[LAK ΔSCF on r2SCAN geometries] o-Hf0.5Zr0.5O2 layer with TiN(111) contacts on both sides and a surplus of 5.6 O atoms per nm², Hf atom (bonded to 6 O at 2.00 to 2.34 Å and 1 Cl at 2.62 Å; bonded to the added Cl; 2.9 Å into the orthorhombic Hf0.5Zr0.5O2 from the electrode's outer plane that the polarization points towards) at interstitial Cl (1.5 Å into the orthorhombic Hf0.5Zr0.5O2 from the electrode's outer plane that the polarization points towards) in a stack (remark: atoms' shifts narrowly missed their lab check; one small model of the interface; the oxide has a head-to-head domain wall; includes a wider rearrangement of the stack; atoms move off their sites; a final state screened by an electron from the metal, up to 1 eV under the poorly screened one; the oxide's binding energies are probably too high): Hf 4f binding-energy shift from gaseous HfF4 (Fermi-level reference for the solid, vacuum-level reference for the gas) = -8.06 eV